Relaxed structures from a DFT study of a Si vacancy near the interface of nitrided SiO2 on Si(110)

They can include metastable forms and reference structures, such as a clean host or a free molecule. Learned potentials proposed many of the starting structures, and made any amorphous part.

A periodic cell (H8N16O136Si309, charge -2), relaxed in HSE06:
469
Lattice="10.8886 11.5491 0 -10.8886 11.5491 0 -0.726 -0.4287 31.4864" pbc="T T T"
Si 1.319 7.778 0.569
Si 1.308 19.325 0.573
Si 2.526 5.649 0.736
Si 2.52 17.198 0.719
Si -8.094 9.534 0.914
Si 2.802 9.537 0.916
Si -3.174 13.313 0.907
Si 7.722 13.312 0.892
Si -2.935 5.512 0.957
Si -4.221 7.493 0.957
Si 6.654 7.488 0.992
Si -9.655 11.349 1.025
Si -4.367 11.319 0.962
Si 6.52 11.324 0.958
Si 1.24 11.354 1.027
Si -2.946 17.058 0.98
Si 1.063 3.866 1.108
Si -2.928 9.447 1.069
Si 7.947 9.444 1.083
Si -8.555 13.442 1.099
Si 2.339 13.445 1.098
Si 1.061 15.414 1.121
Si -4.411 15.245 1.214
Si 6.487 15.248 1.187
Si -0.111 7.615 2.628
Si -0.13 19.163 2.64
Si -1.585 1.777 2.72
Si -1.598 13.332 2.741
Si -1.547 5.716 2.833
Si 3.802 5.711 2.817
Si 3.814 17.262 2.763
Si -5.601 7.541 2.873
Si 5.278 7.535 2.916
Si -6.947 9.472 2.927
Si -1.532 9.495 2.934
Si 3.941 9.474 2.934
Si -5.692 11.428 2.9
Si -0.176 11.427 2.915
Si 5.199 11.426 2.9
Si 10.709 11.413 2.916
Si -1.564 17.264 2.861
Si -0.297 3.752 2.951
Si -7.121 13.322 2.976
Si 3.775 13.325 2.97
Si -5.807 15.29 3.039
Si -0.307 15.303 2.962
Si 5.09 15.289 3.006
Si -1.551 21.038 2.953
Si 1.125 7.585 4.675
Si -2.946 13.372 4.72
Si 7.961 13.351 4.692
Si 2.467 17.221 4.71
Si 1.109 19.135 4.687
Si 1.135 3.73 4.81
Si -2.921 5.685 4.763
Si 2.48 5.673 4.801
Si -4.284 7.581 4.805
Si -8.401 9.487 4.779
Si -2.929 9.507 4.822
Si 2.487 9.495 4.787
Si 7.942 9.485 4.85
Si -4.283 11.443 4.781
Si 6.607 11.435 4.782
Si 1.12 15.28 4.823
Si 6.603 15.295 4.794
Si -2.942 17.232 4.794
Si 6.571 7.567 4.867
Si -9.765 11.414 4.86
Si 1.126 11.432 4.86
Si -8.421 13.339 4.901
Si 2.47 13.349 4.892
Si -4.32 15.305 4.853
Si -1.577 1.812 6.643
Si -0.218 7.593 6.629
Si 3.863 17.209 6.635
Si -0.214 3.732 6.711
Si -1.564 5.661 6.683
Si -5.665 7.584 6.699
Si -7.021 9.509 6.691
Si -1.582 9.506 6.735
Si 3.858 9.501 6.708
Si -5.657 11.438 6.707
Si 5.232 11.422 6.706
Si -1.627 13.386 6.695
Si -0.244 15.294 6.732
Si 5.246 15.293 6.71
Si -1.617 17.21 6.738
Si -0.248 19.129 6.655
Si 3.787 5.66 6.833
Si 5.184 7.556 6.773
Si -0.256 11.449 6.754
Si 10.631 11.407 6.755
Si -7.011 13.369 6.771
Si 3.889 13.361 6.753
Si -5.682 15.32 6.783
Si -1.631 21.029 6.787
Si 1.153 3.759 8.608
Si -2.912 5.665 8.616
Si -4.288 7.58 8.611
Si 1.145 7.562 8.557
Si -8.385 9.514 8.606
Si -2.937 9.511 8.646
Si 2.502 9.496 8.624
Si -9.731 11.448 8.633
Si -4.295 11.434 8.634
Si 1.157 11.43 8.633
Si 6.594 11.429 8.633
Si -3.015 13.416 8.635
Si 7.956 13.352 8.574
Si 1.153 15.284 8.617
Si 6.612 15.292 8.614
Si 2.507 17.212 8.566
Si 1.145 19.136 8.572
Si 7.867 9.446 8.705
Si -8.374 13.377 8.68
Si 2.515 13.358 8.659
Si -3 17.213 8.668
Si 6.441 7.524 8.767
Si -4.434 15.344 8.767
Si 2.502 5.667 8.895
Si -1.555 1.81 10.488
Si -0.176 3.712 10.52
Si -1.517 5.662 10.518
Si -5.654 7.587 10.517
Si -0.171 7.607 10.505
Si -7.01 9.509 10.519
Si 3.892 9.515 10.536
Si -11.095 11.431 10.538
Si -0.206 11.439 10.539
Si -1.566 13.358 10.5
Si -0.212 15.288 10.522
Si 5.24 15.292 10.515
Si 3.877 17.213 10.485
Si -0.21 19.135 10.514
Si -1.554 9.507 10.551
Si -5.651 11.43 10.558
Si 5.24 11.436 10.557
Si -6.983 13.364 10.588
Si 3.891 13.363 10.568
Si -1.578 17.214 10.55
Si -1.568 21.061 10.558
Si 5 7.442 10.706
Si -5.882 15.447 10.699
Si 3.246 5.688 11.476
Si 1.408 3.881 12.251
Si 1.411 7.444 12.253
Si -2.9 5.672 12.426
Si -4.265 7.591 12.416
Si 6.598 7.622 12.422
Si -8.36 9.515 12.441
Si 2.517 9.523 12.422
Si -9.717 11.435 12.448
Si -2.925 13.351 12.41
Si 7.973 13.354 12.396
Si -4.285 15.259 12.406
Si 1.166 15.28 12.426
Si 6.631 15.287 12.403
Si 2.518 17.217 12.404
Si 1.16 19.142 12.438
Si -2.905 9.511 12.472
Si 7.977 9.517 12.484
Si -4.27 11.428 12.479
Si 1.17 11.443 12.451
Si 6.62 11.442 12.479
Si -8.371 13.353 12.471
Si 2.532 13.355 12.488
Si -2.958 17.221 12.46
Si 3.967 5.674 13.958
Si -0.103 3.773 14.126
Si -0.05 7.545 14.211
Si -1.507 1.845 14.268
Si -1.485 5.667 14.313
Si -5.611 7.613 14.333
Si 5.289 7.594 14.345
Si -6.955 9.547 14.335
Si -1.467 9.465 14.342
Si 3.939 9.532 14.313
Si -11.087 11.445 14.344
Si -0.2 11.434 14.346
Si -1.586 13.325 14.331
Si -5.634 15.288 14.3
Si -0.264 15.272 14.283
Si 5.247 15.269 14.291
Si 3.937 17.216 14.279
Si -5.581 11.442 14.447
Si 5.308 11.429 14.447
Si -6.98 13.348 14.397
Si 3.907 13.334 14.417
Si -1.575 17.22 14.372
Si -0.204 19.147 14.369
Si -1.543 21.084 14.403
Si 2.605 5.637 15.921
Si 1.186 3.773 16.052
Si 1.333 7.588 16.12
Si 1.135 15.286 16.128
Si 2.511 17.18 16.12
Si -2.911 5.653 16.221
Si -4.162 7.63 16.194
Si 6.713 7.649 16.213
Si -8.331 9.582 16.224
Si 2.568 9.572 16.201
Si 8.011 13.372 16.206
Si -4.28 15.245 16.179
Si 6.631 15.26 16.162
Si 1.291 19.168 16.189
Si -2.752 9.502 16.347
Si -9.784 11.437 16.296
Si 1.106 11.417 16.296
Si -2.922 13.344 16.267
Si -8.437 13.376 16.264
Si 2.44 13.364 16.281
Si -2.96 17.201 16.287
Si 8.097 9.533 16.401
Si -4.233 11.372 16.434
Si 6.658 11.416 16.432
Si 3.965 5.649 17.841
Si 3.952 17.194 17.923
Si -0.111 3.802 17.976
Si -1.411 5.72 18.007
Si -5.647 7.574 17.961
Si 5.235 7.584 17.964
Si -5.644 15.264 18.045
Si 5.257 15.27 18.043
Si -1.518 1.906 18.106
Si 0.058 7.506 18.064
Si -0.147 15.332 18.051
Si -1.431 17.266 18.051
Si 0.027 19.067 18.122
Si -7.077 9.395 18.199
Si 3.809 9.405 18.181
Si -7.123 13.331 18.2
Si 3.766 13.338 18.207
Si -1.543 13.425 18.155
Si -0.235 -0.046 18.271
Si -1.359 9.38 18.311
Si -5.774 11.452 18.311
Si -0.229 11.493 18.274
Si 5.115 11.468 18.305
Si -1.38 20.95 18.346
O 0.94 3.985 19.249
H -2.378 2.008 19.319
O 3.223 5.83 19.318
O 0.937 15.534 19.295
O -4.555 15.555 19.285
O 6.338 15.568 19.285
O -8.106 8.916 19.418
O 2.768 8.951 19.4
H -2.395 13.485 19.375
O 3.23 17.374 19.396
O -4.971 7.492 19.457
O 5.911 7.506 19.459
O -1.781 5.937 19.629
O -10.174 11.808 19.582
O 0.721 11.81 19.584
N 0.684 7.113 19.701
O -2.225 9.027 19.68
O -1.792 17.49 19.674
N 0.677 18.656 19.742
O -2.237 20.602 19.722
O -5.252 11.946 19.854
O 5.637 11.957 19.852
N -7.717 12.954 19.864
N 3.172 12.969 19.871
Si 1.874 8.099 20.471
Si 1.881 19.636 20.501
Si -9.22 12.611 20.597
Si 1.672 12.609 20.605
Si -0.577 6.357 20.665
Si -0.584 17.905 20.707
Si -6.267 12.835 20.805
Si 4.626 12.843 20.808
Si 1.055 3.933 20.865
Si 3.456 5.7 20.918
Si 1.056 15.477 20.912
Si -4.896 15.589 20.869
Si 6.003 15.594 20.873
Si -4.96 7.143 21.023
Si 5.921 7.142 21.02
Si 3.463 17.243 20.992
O -5.932 14.39 21.093
O 4.961 14.4 21.091
O 0.919 2.365 21.239
Si -2.325 8.469 21.201
Si -2.337 20.019 21.233
N -5.684 5.555 21.297
O 0.924 13.904 21.268
N -5.7 17.103 21.266
O 2.518 4.455 21.363
O 1.123 9.242 21.355
O 2.516 16 21.426
O 1.134 20.795 21.367
O -3.44 7.327 21.456
O -3.449 18.871 21.465
N -0.206 4.908 21.556
N 2.857 7.181 21.605
O -1.035 7.584 21.634
N -0.212 16.452 21.59
O -3.554 3.57 21.68
O -3.569 15.122 21.691
N 2.858 18.73 21.655
O -1.044 19.137 21.669
O -5.703 8.295 21.893
O 5.181 8.288 21.9
O -8.898 11.68 21.869
O 2.006 11.665 21.865
O -2.59 9.78 22.092
O 8.282 9.771 22.135
O -6.217 12.212 22.294
O 4.684 12.223 22.296
O -2.644 12.47 22.291
O 8.253 12.47 22.301
Si -9.156 10.232 22.489
Si 1.726 10.22 22.482
Si 3.814 8.115 22.737
Si -3.071 2.44 22.76
Si -7.059 8.137 22.753
Si -3.087 13.984 22.763
O 3.095 9.534 23.006
O -7.775 9.561 23.006
Si -0.872 4.533 23.116
Si -2.835 11.027 23.064
Si 8.055 11.035 23.087
Si -0.89 16.071 23.142
O -1.7 3.125 23.314
O -1.718 14.664 23.329
O -1.904 5.677 23.613
O -1.922 17.216 23.633
O -10.171 10.407 23.703
O 0.707 10.408 23.691
O -4.336 11.041 23.686
O 6.557 11.062 23.713
Si -5.367 12.298 23.667
Si 5.529 12.319 23.673
O -4.4 13.646 23.716
O 6.5 13.665 23.714
O 0.466 4.496 24.044
O 0.447 16.03 24.071
O -6.658 7.59 24.231
O 4.203 7.55 24.214
O -1.812 10.841 24.292
O 9.087 10.857 24.308
O -4.156 6.816 24.527
O -4.167 18.377 24.524
Si -2.736 6.135 24.929
Si -0.336 10.597 24.877
O -6.447 12.199 24.884
O 4.44 12.226 24.884
Si -2.751 17.697 24.941
Si -0.325 22.153 24.887
Si -5.576 6.989 25.28
Si 5.296 6.985 25.272
Si 0.903 5.161 25.441
O 0.773 6.794 25.438
O 0.764 18.346 25.443
Si 0.89 16.713 25.456
O 4.77 5.543 25.72
O -6.135 5.555 25.711
O -1.86 7.258 25.688
O 0.024 11.921 25.743
O -1.868 18.828 25.681
O 0.041 0.377 25.752
H -3.005 4.98 25.794
O -0.234 9.276 25.814
H -3.024 16.557 25.825
O -0.228 20.832 25.825
O 2.366 4.609 25.859
O 2.356 16.158 25.864
Si -0.392 7.704 26.161
Si -0.4 19.26 26.164
O -5.877 10.143 26.345
O 5.003 10.155 26.331
Si -6.743 11.481 26.308
Si 4.145 11.497 26.303
O -0.255 4.702 26.478
O -0.267 16.268 26.498
Si 3.788 16.252 26.647
Si 3.795 4.697 26.651
O -5.348 7.749 26.705
O 5.513 7.759 26.691
O -8.261 11.024 26.714
O 2.626 11.046 26.711
O -6.246 14.879 26.88
O 4.643 14.89 26.874
Si -0.438 0.763 27.245
Si -0.449 12.315 27.237
Si 5.608 9.177 27.45
O -1.93 11.666 27.399
O 8.97 11.661 27.399
O -0.46 2.341 27.513
Si -5.27 9.168 27.464
O -6.209 12.405 27.506
O 4.689 12.413 27.502
O -0.478 13.894 27.503
O -3.747 9.641 27.718
O 7.135 9.645 27.699
O -0.301 7.473 27.76
O -0.32 19.027 27.764
Si -0.213 3.894 27.859
Si -0.224 15.442 27.869
O 3.52 5.334 28.117
Si -8.984 10.702 28.147
Si 1.903 10.716 28.143
Si -6.064 13.869 28.133
Si 4.829 13.878 28.126
O 3.511 16.887 28.114
O -10.265 11.664 28.287
O 0.618 11.674 28.278
O -9.408 9.166 28.417
O 1.484 9.177 28.408
Si -2.691 10.649 28.396
Si 8.19 10.647 28.387
O 1.23 4.146 28.519
O 1.226 15.678 28.518
O -1.324 4.505 28.862
O -6.105 9.185 28.88
O 4.779 9.199 28.87
O -1.325 16.054 28.882
Si 0.668 7.882 28.985
O -4.71 13.824 29.014
O 6.185 13.841 29.005
Si 0.653 19.426 28.988
O -1.546 9.736 29.066
O -7.264 14.276 29.114
O 3.622 14.274 29.104
O -1.568 21.277 29.073
Si 2.276 5.205 29.16
Si 2.266 16.748 29.152
O 1.71 6.698 29.272
O -7.927 11.026 29.346
O 2.958 11.038 29.344
O 1.686 18.234 29.27
O -3.453 11.547 29.497
O 7.421 11.552 29.477
O -2.307 2.38 29.841
O -2.316 13.933 29.852
Si -3.659 13.068 30.022
Si 7.232 13.073 30.008
Si -6.908 9.975 30.07
Si 3.979 9.985 30.065
Si -1.782 3.843 30.264
Si -1.789 15.393 30.282
N -0.119 8.028 30.525
H -8.2 12.527 30.539
H 2.69 12.531 30.54
N -0.132 19.574 30.53
Si -1.227 9.342 30.595
Si -1.24 20.887 30.601
N 2.616 4.651 30.747
Si -7.48 14.657 30.67
Si 3.411 14.659 30.66
N 2.612 16.197 30.737
O -2.845 4.799 31.016
O -5.917 10.835 31.003
O 4.973 10.841 30.998
O -2.848 16.348 31.041
O -7.803 9.051 31.064
O 3.087 9.061 31.061
O -0.514 3.56 31.194
H -5.81 7.113 31.228
N -8.286 13.278 31.215
N 2.608 13.283 31.215
O -0.522 15.101 31.21
H 5.05 7.105 31.274
O -2.622 8.939 31.275
O -0.575 10.657 31.288
O -6.043 14.903 31.338
O 4.855 14.911 31.312
O -2.628 20.481 31.294
O -0.584 22.204 31.288
